Simulation summary

formula	symmetry	functional	result
TiPd4Zn3	Pmma	r2SCAN	calculated band gap 0.00 eV
CuMnSe$_{2}$O$_{8}$	C2/m	r2SCAN+U	mean spins with what they induce (Cu) 1 μB; mean spins with what they induce (Mn) 5 μB
MgZrZn3	Cmcm	r2SCAN	mean Bader basin volume (Mg) 7.3 Å³; mean Bader basin volume (Zr) 15.8 Å³; mean Bader basin volume (Zn) 21.2 Å³
RhW$_{4}$Nb$_{5}$	P4/mmm	r2SCAN	resistivity times mean free path along worst axis 16.5 ×10⁻¹⁶ Ω m²
CaPdSn3	I4mm	r2SCAN	shear modulus 12.9 GPa; Young's modulus 36.3 GPa; Poisson ratio 0.41; density 6.54 g/cm³; hydrostatic bulk modulus 64.8 GPa; universal anisotropy index 0.71
V3O6(AsO4)	P-4m2	r2SCAN+rVV10	volume 12.3 Å³ per atom
SnNi$_{4}$Zr	F$\bar{4}$3m	r2SCAN	magnetisation 0.092 T; spin polarisation at Fermi level 24 %
Rh$_{6}$VTi	P4/mmm	r2SCAN	elastic constant (C11) 415 GPa; elastic constant (C12) 192 GPa; elastic constant (C13) 190 GPa; elastic constant (C33) 415 GPa; elastic constant (C44) 197 GPa; elastic constant (C66) 199 GPa